First-principles data

According to rev-vdW-DF2//r2SCAN+rVV10, the reaction PH2* → PH* + H* (decomposition of an adsorbed fragment; the group's H moves to a surface Ge atom that is two bonds from its site, and its P atom bonds to a surface Ge atom that is two bonds from its site) at the two atoms of one dimer (Ge-PH2 and Ge-H) on otherwise clean Si(001)-(2×1) with a Ge top layer (slab model with a 2.36 nm² lateral cell) (remark: r2SCAN+rVV10 missed its lab check on barriers; a spin crossing wasn't calculated; a state with two lone dangling bonds may have a lower, spin-polarized form) has an activation energy Ea of 1.31 eV and an activation energy for the back reaction of 0.66 eV.
At the r2SCAN+rVV10 level, the reaction MoF5* + H2 → MoHF4* + HF on amorphous Si3N4 (4.3 NH2 and 4.3 NH per nm²) with MoF6 chemisorbed at a surface N-H site as N-MoF5* after loss of HF (1.16 nm² of surface per supercell) (remark: not checked against measurements; its edge-sharing tetrahedra may be unusually reactive; one patch of a glass that a learned potential made; the precursor's own reaction is doubtful; the saddle may be that of another motion; the slab has a lower form) shows an activation barrier from the adsorbed state of 0.89 eV and an apparent activation energy relative to the separated reactants of 0.81 eV.